Computed values

Q: What does r²SCAN give for SrAu₃Ga₄ intermetallic (space group #123)?
A: The shear modulus is 22 GPa and the Young's modulus is 60 GPa.

Q: What does r²SCAN give for lithium indium chloride (Li₅InCl₈) (space group #65)?
A: The shear modulus is 15 GPa and the Young's modulus is 36 GPa.

Q: What does r²SCAN give for NaCo2S4 (space group Pm)?
A: The shear modulus is 17 GPa and the Young's modulus is 45 GPa.

Q: What does r²SCAN+rVV10 give for Cd₂ZnTe₂Se (space group #156)?
A: The shear modulus is 16 GPa and the Young's modulus is 44 GPa.

Experimentally, BaSnO3 (Pm-3m) has a shear modulus of 99.9 GPa (ceramic, 298 K, 95% dense) and a Young's modulus of 244 GPa (ceramic, 298 K, 95% dense).
Task: estimate the r²SCAN+rVV10 result for cubic barium metastannate (space group #221).
Answer: shear modulus 106 GPa and Young's modulus 261 GPa

Task: estimate the r²SCAN result for MgCrO₄ (magnesium chromate(VI)) (space group #63).
Answer: shear modulus 48 GPa and Young's modulus 118 GPa

Task: estimate the r²SCAN result for gallium aluminum antimonide (GaAlSb₂) (space group #115).
Answer: shear modulus 33 GPa and Young's modulus 83 GPa

Task: estimate the r²SCAN result for CuPS (space group #60).
Answer: shear modulus 45 GPa and Young's modulus 116 GPa